Simulation summary

Formula  Symmetry  Case  Functional  Remark  Result
alpha-quartz SiO2  P3221  P on O's site, net spin 1 μB at charge 0 and 0 μB at charge -1  HSE06 hybrid DFT  such values missed their lab check  emission linewidth at 0 K for electron capture by the 0 charge state 0.61 eV; full width at half maximum of the emission band at 0 K for hole capture at charge -1 0.62 eV
monoclinic ZrO2  -  nitrogen–vacancy complex (N_O–V_O), charge 0, spin 1/2, on the O site with 4 Zr at a mean 2.21 Å and the O site with 3 Zr at a mean 2.09 Å, about C1 symmetry, nucleus: N with 4 Zr at 2.09 to 2.24 Å, part of the defect, 4.41 Å from the atom with the most spin  r2SCAN on HSE06 geometries  in a test radical the isotropic part was over 25% off the all-electron value  a_iso(¹⁴N) 2.38 MHz; ¹⁴N anisotropic hyperfine constant b (A∥ = a + 2b) 1.58 MHz
Mg-Nb co-doped wurtzite GaN with 4.17% Mg and 2.08% Nb on the cation sites  -  σ = 0, Ga45Mg2NbN48 SQS (one configuration), lowest path found for P reversal of 48 f.u., no constraint on the path  GGA-PBEsol  not checked against measurements  polarization switching barrier 107.7 meV per formula unit
Ta(SH)2⁺ (rearranged structure) + SH⁻ ion-pair channel of electron collisions with Ta(SH)3 in the gas phase  -  -  r2SCAN-D4//ωB97X-D3(BJ)  not checked against measurements; a ground state's spin is unsure; the neutral has a lower form  thermochemical threshold at 0 K 7.77 eV
wurtzite BeO  -  hafnium dopant on a beryllium site  r2SCAN with HSE06 band edges  an unsure finite-size correction  ZPL for capture of a valence-band hole (initial charge state +1) 5.84 eV; Franck–Condon shift for hole capture at charge +1 1.13 eV; mean phonon energy Eph for capture of a hole by the +1 charge state 104 meV; lower bound on the Huang–Rhys factor S for hole capture in charge state +1 10.8; classical barrier for nonradiative hole capture in charge state +1 4.94 eV; full width at half maximum of the emission band at 300 K for hole capture at charge +1 0.82 eV
wurtzite AlN with Zn on 16.7% of the cation sites and Zr on 16.7% of the cation sites  -  (0001) film at -1% biaxial strain, one quasi-random Al32Zn8Zr8N48 cell, single domain  r2SCAN+rVV10  not checked against measurements  33 component of the piezoelectric stress tensor e 1.82 C/m2; 31 component of the piezoelectric stress tensor e -0.73 C/m2; 15 component of the piezoelectric stress tensor e -0.41 C/m2; effective e31 of a clamped film -1.53 C/m2
gas-phase dissociation BCl2(OSiMe3) → BCl(OSiMe3) + Cl  -  -  ωB97M-V//ωB97X-D3(BJ)  not checked against measurements  ΔE_diss(0 K) 5.24 eV
HfO2 in the polar orthorhombic Pca2₁ phase with Al on 12.5% of the cation sublattice, layered by filling adjacent cation planes ⊥ b in turn, and charge-compensating vacancies on 3.12% of O sites  -  σ = 0, Hf28Al4O62 supercell  r2SCAN+rVV10  not checked against measurements  unit-cell edge length a 5.212 Å; unit-cell dimension along the b axis 4.959 Å; unit-cell parameter c 5.036 Å
reaction Ir(cod)(Cp)* → Ir(cod)* + (Cp)* on Ir(111)  -  cod: 1,5-cyclooctadiene  optB88-vdW//rev-vdW-DF2  the same calculation in rev-vdW-DF2 missed its lab check; the saddle is mainly another motion than the bond's breaking  ETS − EIS, with the adsorbed reactant as initial state 1.03 eV; ETS relative to the gas-phase reactant -0.26 eV
amorphous In-Ga-Zn oxide (In:Ga:Zn = 3:1:2)  -  O atom (bonded to 1 In, 2 Ga and 1 Zn at 2.01 to 2.15 Å), defect-free, quenched sample 3  r2SCAN with semicore states  such values missed their lab check; a learned potential made the glass  ¹⁷O quadrupolar coupling constant C_Q -2.75 MHz
Ta_Mo in free-standing monolayer 2H-MoS2 under 2% biaxial tensile strain  -  -  dielectric-dependent range-separated hybrid r2SCAN  a charge is only barely stable  lowest-energy charge state for a mid-gap Fermi level -1 e; highest stable charge state 1 e; most negative thermodynamically stable charge -1 e
non-crystalline In–Ga–Zn oxide with [In]:[Ga]:[Zn] = 2:3:1  -  In atom (neighbours O at 2.14, 2.20, 2.23 and 2.39 Å; nearest metal Zn at 3.21 Å; 1.85 Å from the defect) with the most spin in its sphere at an O vacancy (charge +1; the missing O was bonded to 1 In, 1 Ga and 1 Zn; nearest metals In at 1.9 Å, Zn at 2.3 Å, Ga at 2.6 Å, In at 3.0 Å and In at 3.2 Å)  r2SCAN meta-GGA  not checked against measurements; a learned potential made the glass; this method's Ga and In couplings were 30 to 70% too small in two measured radicals; the isotropic part lacks core polarization; this form is never the stable one in HSE06  isotropic hyperfine parameter a for In-115 6663 MHz; smallest-magnitude eigenvalue of the In-115 hyperfine matrix 6568 MHz; ¹¹⁵In HFCC (intermediate-magnitude principal component) 6569 MHz; ¹¹⁵In hyperfine coupling tensor principal component (largest in magnitude) 6852 MHz
gas-phase reaction Ga(OiPr) → Ga + OiPr  -  -  ωB97M-V//PBE0-D3(BJ)  not checked against measurements  BDE_298 397.4 kJ/mol; ΔrG (298 K, 1 bar) 363 kJ/mol; ΔrG (500 K, 1 bar) 337 kJ/mol; ΔrG (700 K, 1 bar) 310 kJ/mol
(0001) surface of β-Si3N4 bearing 6.0 NH2 and 6.0 NH per square nanometer  -  band of the symmetric N-C stretch of CH3 bonded to N (mixed with the rock of CH3 bonded to N; 2 modes per cell) at the reacting site after the step N-H* + HfCp(NMe2)3 → N-Hf(C5H5)(NMe2)2* + HNMe2, lateral cell size 1.5 nm²  r2SCAN+rVV10  such values missed their lab check in r2SCAN+rVV10; the product may have lower forms  harmonic freq. (intensity-weighted avg.) 968 cm⁻¹; harmonic band position after H → D exchange 836 cm⁻¹
amorphous-phase In2O3  -  O atom (neighbours In at 2.04 Å (which has 5 O), In at 2.09 Å (6 O), In at 2.20 Å (6 O); 2.33 Å from the defect) at interstitial H (charge -1; as H on metal; nearest metals In at 1.8 Å, In at 2.3 Å, In at 2.5 Å, In at 2.5 Å and In at 3.2 Å)  r2SCAN ΔSCF  not checked against measurements; a learned potential made the glass; usually not the lowest form at this charge; without the cell's charged background, about 0.2 eV higher per unit of positive charge  O 1s XPS binding energy shift vs. the mean over O atoms in the defect-free film -0.56 eV
N on O's site in amorphous Ga-Zn oxide (Ga:Zn = 1:5)  -  at an O site originally bonded to Ga at 1.80 Å, Zn at 1.89 Å, Zn at 1.98 Å  HSE06 (relaxed in HSE06)  a learned potential made the glass; not checked against measurements, and a related check on crystals missed; one site in one model  ΔE_rxn of O vacancy filling (½N2 reference, charge 0 → -1, EF = EC, negative when favored) 0.67 eV; ΔE_rxn of O vacancy filling (½N2 reference, charge +2 → -1, EF = EC, negative when favored) -0.25 eV
4H-SiC  -  titanium dopant on a silicon site, 4H polytype, charge -1, spin 1/2, on the quasi-cubic site of Si, about C1 symmetry, nucleus: Si with 4 C at 1.84 to 1.91 Å, 3.02 Å from the atom with the most spin  HSE06 hybrid DFT  not fully relaxed; sensitive to the k-mesh; rough, as it's sensitive to the k-mesh; the isotropic part lacks core polarization  eigenvalue of A(²⁹Si) closest to zero -40.8 MHz; ²⁹Si A-tensor principal component of second-largest magnitude -41.3 MHz; largest-magnitude principal component of A(²⁹Si) -44.3 MHz
non-crystalline In–Ga–Zn oxide with [In]:[Ga]:[Zn] = 1:1:2  -  Ga atom (bonded to 4 O; 2.93 Å from the defect) at an O vacancy (charge +2; the missing O was bonded to 2 Ga and 1 Zn; nearest metals Zn at 1.9 Å, Ga at 2.2 Å, Zn at 2.5 Å, Zn at 2.6 Å and Ga at 2.9 Å)  HSE06 on r2SCAN geometries  such values missed their lab check; a learned potential made the glass; includes a lasting rearrangement of the glass  C_Q(⁷¹Ga) -11.8 MHz
monoclinic HfO2  P2_1/c, no. 14  tungsten in an interstitial position, charge -3, spin 1/2, about C1 symmetry, nucleus: O with 4 Hf at 2.11 to 2.26 Å, 3.64 Å from the atom with the most spin  DD-PBE0 on HSE06 geometries  this charge is never the stable one  isotropic part of the ¹⁷O hyperfine tensor -10.2 MHz; axial component of the ¹⁷O hyperfine tensor, (A∥ − A_iso)/2 -2.78 MHz; ¹⁷O quadrupole coupling constant -1.03 MHz; atomic spin population (Voronoi partitioning) 0.046 electrons
non-crystalline In–Ga–Zn oxide with [In]:[Ga]:[Zn] = 1:3:2  -  Zn atom (neighbours O at 1.94, 1.98 and 2.11 Å; H at 1.63 Å; nearest metal Ga at 3.00 Å; 1.63 Å from the defect) at an O vacancy holding one H (charge -1; as H on metal; the missing O was bonded to 1 In, 1 Ga and 2 Zn; nearest metals Ga at 1.5 Å, Zn at 1.9 Å, Zn at 2.6 Å, In at 2.7 Å and Ga at 3.6 Å)  r2SCAN meta-GGA  such values missed their lab check; a learned potential made the glass; it may ionize in a larger cell; metals trap two of the electrons, and in HSE06 such forms are almost never as stable as charge +1  ⁶⁷Zn NQCC (C_Q) -21.5 MHz; η (EFG) 0.30
fluorine atom bound to the bare aluminum(111) surface  -  0.91 adsorbates per nm²  rev-vdW-DF2  -  shortest F_ads–Al_surf bond distance 1.70 Å
H⁺ fragment ion production via e⁻ + SiH2(AsH3) → SiH(AsH3) + H⁺ + 2e⁻ in the gas phase  -  -  PBE0-D3(BJ)//ωB97X-D3(BJ)  not checked against measurements  thermochemical threshold at 0 K 16.70 eV
H3PO4-assisted hydrolysis of the Si–O bond in the SiO2 cluster model Si(OSiH3)2(OCH3)-OSiH3 in aqueous solution  -  3 extra explicit H2O, [etchant] = 1 M, associative pathway  r2SCAN-D4/SMD//B3LYP-D4  this method missed its lab check  ΔG(separated reactants → adduct IM3) at 25 °C 64.4 kJ/mol; Gibbs energy of the fourth transition state relative to the separated reactants (Si-O breaks and 3 H transfers, 25 °C) 97.4 kJ/mol; Gibbs energy ΔG of the post-reactive complex relative to the reactants at infinite separation (25 °C) 33.8 kJ/mol
W  Im-3m, no. 229  freestanding (111) thin film (t = 0.73 nm), number of atomic layers: 8, T: 300 K, transport axis: [1-21]  PBEsol + non-self-consistent spin-orbit coupling on rescaled r2SCAN geometries  not checked against measurements; functionals differ widely on its moments  G_ball/W 6.15 G₀/nm; G_ballistic/A 0.653 ×10¹⁵ S/m²; ratio of ballistic conductance per cross-sectional area to that of the bulk 0.762; fraction of bulk conductivity at the same constant scattering time 0.188